{"compound": "Al-O bond breaking by HF2⁻(aq) in Al2O3 modeled as an Al(OH)F(H2O)-OAl(OH)2(H2O) cluster", "system": "3 additional explicit water molecules, 1 M etchant, pathway in which the metal first binds the incoming group", "method": "LC-ωPBE-D3(BJ)/SMD//B3LYP-D4", "remark": "this method missed its lab check; includes the metal's uptake of water; the metal may hold too few waters; forms with a further bridge, which can be much lower, were left out", "Gibbs free energy of the product complex relative to the separated reactants at 25 °C [kJ mol⁻¹]": -67.4}
{"compound": "aqueous-phase hydrolysis of the Si-Ge linkage by water in the Si(GeH3)(OH)F-GeH3 cluster representing SiGe", "system": "associative reaction in pure water with 3 more waters included explicitly", "method": "PBE0-D3(BJ)/SMD//B3LYP-D4", "remark": "this method missed its lab check", "Gibbs free energy of the product complex relative to the separated reactants at 25 °C [kJ mol⁻¹]": -73.1}
{"compound": "breaking of the silicon-silicon bond in Si(SiH3)F2-SiH3 (a molecular model of silicon) by the HF2⁻ ion in water", "system": "microsolvated by 6 extra waters, 1 mol/L etchant, associative route", "method": "r2SCAN-D4/SMD//B3LYP-D4", "remark": "this method missed its lab check", "Gibbs free energy of the product complex relative to the separated reactants at 25 °C [kJ mol⁻¹]": -118.7}
{"compound": "H3PO4-induced splitting of Si(OSiH3)(OH)2-OSiH3 (SiO2 model cluster) at its Si–O bond under aqueous conditions", "system": "associative path, 1 extra explicit water, 1 M etchant", "method": "LC-ωPBE-D3(BJ)/SMD//B3LYP-D4", "remark": "this method missed its lab check", "Gibbs free energy of the product complex relative to the separated reactants at 25 °C [kJ mol⁻¹]": 25.7}
{"compound": "Ti–O bond cleavage by HF in the titanium silicate cluster model Ti(OSiH3)2(OH)-OSiH3 in aqueous solution", "system": "3 additional explicit water molecules, 1 M etchant, pathway in which the metal first binds the incoming group", "method": "ωB97M-V/SMD//B3LYP-D4", "remark": "this method missed its lab check; includes the metal's uptake of water; the metal may hold too few waters; forms with a further bridge, which can be much lower, were left out", "Gibbs free energy of the product complex relative to the separated reactants at 25 °C [kJ mol⁻¹]": -8.5}
{"compound": "aqueous-phase Ge–Ge cleavage reaction of Ge(GeH3)(OH)2-GeH3 (a cluster model for Ge) with F⁻", "system": "associative path, 1 extra explicit water, 1 M etchant", "method": "r2SCAN-D4/SMD//B3LYP-D4", "remark": "this method missed its lab check; with so few waters the separated reactants lie too high, so the etchant seems too reactive", "Gibbs free energy of the product complex relative to the separated reactants at 25 °C [kJ mol⁻¹]": -12.5}
{"compound": "acetic acid-assisted hydrolysis of the Si-N bond of Si(NH2)3-N(SiH3)2 (a cluster model of silicon nitride) in aqueous solution", "system": "microsolvated by 3 extra waters, 1 mol/L etchant, associative route", "method": "r2SCAN-D4/SMD//B3LYP-D4", "remark": "this method missed its lab check", "Gibbs free energy of the product complex relative to the separated reactants at 25 °C [kJ mol⁻¹]": -94.3}
{"compound": "NH3-mediated Si–Ge bond hydrolysis in Si(GeH3)3–GeH3 (SiGe cluster model) in water", "system": "microsolvated by 3 extra waters, 1 mol/L etchant, associative route", "method": "r2SCAN-D4/SMD//B3LYP-D4", "remark": "this method missed its lab check", "Gibbs free energy of the product complex relative to the separated reactants at 25 °C [kJ mol⁻¹]": -15.5}
{"compound": "aqueous-phase Zr–O bond scission by HF + H3O⁺ in the ZrO2 model cluster Zr(OH)2F-OZr(OH)3", "system": "3 extra explicit H2O, [preassociated etchant] = 1 M, via initial coordination of the entering group to the metal", "method": "PBE0-D3(BJ)/SMD//B3LYP-D4", "remark": "this method missed its lab check; includes the metal's uptake of water; the metal may hold too few waters; forms with a further bridge, which can be much lower, were left out", "Gibbs free energy of the product complex relative to the separated reactants at 25 °C [kJ mol⁻¹]": -128.6}
{"compound": "the aqueous cleavage of the Si-Si bond of SiF3-SiH2OH (a cluster model of silicon) by F⁻", "system": "3 further explicit waters, etchant at 1 mol/L, associative path", "method": "r2SCAN-D4/SMD//B3LYP-D4", "remark": "this method missed its lab check", "Gibbs free energy of the product complex relative to the separated reactants at 25 °C [kJ mol⁻¹]": -156.0}
{"compound": "Zr–N bond breaking by HF2⁻(aq) in the Zr(OH)3-NHZr(OH)3 cluster model of an oxidized Zr nitride surface", "system": "3 additional explicit water molecules, 1 M etchant, pathway in which the metal first binds the incoming group", "method": "PBE0-D3(BJ)/SMD//B3LYP-D4", "remark": "this method missed its lab check; includes the metal's uptake of water; the metal may hold too few waters; forms with a further bridge, which can be much lower, were left out", "Gibbs free energy of the product complex relative to the separated reactants at 25 °C [kJ mol⁻¹]": -239.6}
{"compound": "Si-N bond-breaking reaction in wet etching of silicon nitride by aqueous HF plus H3O⁺ (cluster model Si(NH2)3-NHSi(OH)3)", "system": "extra explicit H2O: 3, etchant: 1 mol/L, preassociated, mechanism: associative", "method": "ωB97M-V/SMD//B3LYP-D4", "remark": "this method missed its lab check", "Gibbs free energy of the product complex relative to the separated reactants at 25 °C [kJ mol⁻¹]": -199.5}
{"compound": "the aqueous cleavage of the Zr-N bond of Zr(OH)3-NH2 (a cluster model of the oxidised surface of a nitride of Zr) by water", "system": "3 further explicit waters, in pure water, hydrolysis", "method": "ωB97M-V/C-PCM//B3LYP-D4", "remark": "this method missed its lab check; includes the metal's uptake of water; the metal may hold too few waters", "Gibbs free energy of the product complex relative to the separated reactants at 25 °C [kJ mol⁻¹]": -121.0}
{"compound": "HF attack on the Si-Si bond of SiH2(NH2)-SiH3 in water (cluster model of silicon-rich silicon nitride)", "system": "microsolvated by 3 extra waters, 1 mol/L etchant, associative route", "method": "ωB97M-V/C-PCM//B3LYP-D4", "remark": "this method missed its lab check", "Gibbs free energy of the product complex relative to the separated reactants at 25 °C [kJ mol⁻¹]": -144.1}
{"compound": "the aqueous cleavage of the Si-O bond of Si(OH)3-OSO2OH (a cluster model of SiO2 in sulfuric acid) by H3PO4 with H3O⁺", "system": "3 further explicit waters, etchant at 1 mol/L, its parts already together, associative path", "method": "ωB97M-V/C-PCM//B3LYP-D4", "remark": "this method missed its lab check", "Gibbs free energy of the product complex relative to the separated reactants at 25 °C [kJ mol⁻¹]": 14.7}
{"compound": "aqueous cleavage of the Si-N bond of Si(OSi(OH)3)(OH)2-NHSiH3 (a cluster model of nitride with silica on it) by HO2⁻ (keeping its O-O bond)", "system": "microsolvated by 3 extra waters, 1 mol/L etchant, associative route", "method": "ωB97M-V/C-PCM//B3LYP-D4", "remark": "this method missed its lab check", "Gibbs free energy of the product complex relative to the separated reactants at 25 °C [kJ mol⁻¹]": -39.9}
{"compound": "splitting of Sn(OH)3-OSn(OH)3 (model cluster for SnO2) at its Sn–O bond by the HF2⁻ anion together with the NH4⁺ cation in aqueous medium", "system": "3 extra explicit H2O, [preassociated etchant] = 1 M, via initial coordination of the entering group to the metal", "method": "PBE0-D3(BJ)/SMD//B3LYP-D4", "remark": "this method missed its lab check; includes the metal's uptake of water; the metal may hold too few waters; forms with a further bridge, which can be much lower, were left out", "Gibbs free energy of the product complex relative to the separated reactants at 25 °C [kJ mol⁻¹]": -102.2}
{"compound": "H3PO4-induced splitting of Ge(OGeH3)2(OH)-OGeH3 (GeO2 model cluster) at its Ge–O bond under aqueous conditions", "system": "microsolvated by 3 extra waters, 1 mol/L etchant, associative route", "method": "ωB97M-V/C-PCM//B3LYP-D4", "remark": "this method missed its lab check", "Gibbs free energy of the product complex relative to the separated reactants at 25 °C [kJ mol⁻¹]": 17.2}
{"compound": "aqueous reaction of H3PO4 with Si(NH2)2(OH)–NHSiH3 (a molecular model of silicon nitride) to cleave the Si–N linkage", "system": "microsolvated by 6 extra waters, 1 mol/L etchant, associative route", "method": "ωB97M-V/C-PCM//B3LYP-D4", "remark": "this method missed its lab check", "Gibbs free energy of the product complex relative to the separated reactants at 25 °C [kJ mol⁻¹]": -76.1}
{"compound": "aqueous cleavage of the In-O bond of In(OH)2(H2O)-OSn(OH)3 (a cluster model of an oxide of In, Ga, Zn or Sn, such as IGZO or ITO) by acid hydrolysis with H3O⁺", "system": "3 more waters included explicitly, 1 mol dm⁻³ etchant, proceeds by hydrolysis", "method": "ωB97M-V/SMD//B3LYP-D4", "remark": "this method missed its lab check; includes the metal's uptake of water; the metal may hold too few waters; forms with a further bridge, which can be much lower, were left out", "Gibbs free energy of the product complex relative to the separated reactants at 25 °C [kJ mol⁻¹]": -95.7}
{"compound": "Si(OH)3-Si(OH)3 + HF reaction in water (Si–Si cleavage, cluster model of Si)", "system": "microsolvated by 3 extra waters, 1 mol/L etchant, associative route", "method": "ωB97M-V/SMD//B3LYP-D4", "remark": "this method missed its lab check", "Gibbs free energy of the product complex relative to the separated reactants at 25 °C [kJ mol⁻¹]": -136.9}
{"compound": "the aqueous cleavage of the Si-O bond of SiF3-OPO(OH)2 (a cluster model of phosphosilicate glass) by HF", "system": "3 further explicit waters, etchant at 1 mol/L, associative path", "method": "ωB97M-V/SMD//B3LYP-D4", "remark": "this method missed its lab check", "Gibbs free energy of the product complex relative to the separated reactants at 25 °C [kJ mol⁻¹]": -41.8}
{"compound": "attack of aqueous F⁻ that breaks the Si–Si bond of the SiGe cluster model Si(OH)3-Si(SiH3)(GeH3)2", "system": "microsolvated by 3 extra waters, 1 mol/L etchant, associative route", "method": "ωB97M-V/C-PCM//B3LYP-D4", "remark": "this method missed its lab check", "Gibbs free energy of the product complex relative to the separated reactants at 25 °C [kJ mol⁻¹]": -69.8}
{"compound": "the aqueous oxidation of the Al-As bond of Al(OH)2(H2O)-AsH2 (a cluster model of AlAs) by H2O2", "system": "3 further explicit waters, etchant at 1 mol/L, multistep oxidation", "method": "ωB97M-V/C-PCM//B3LYP-D4", "remark": "this method missed its lab check; includes the metal's uptake of water; the metal may hold too few waters", "Gibbs free energy of the product complex relative to the separated reactants at 25 °C [kJ mol⁻¹]": -389.0}